crystal, symmetry, system, method, result
CoTe2, -, "slab model of the (010) surface, roughly 9 Å in thickness, outermost Te sites occupied by Se", PBEsol, calculated energy gap 0.0 eV
WMoSe2Te2, P3m1, "As substituting for Se (next to 3 W), 12.5% As", rev-vdW-DF2, a 3.428 angstrom; c-axis length 13.41 angstrom; average distance from the dopant site to its 3 nearest neighbors 2.545 angstrom; volume change per atom -0.738 %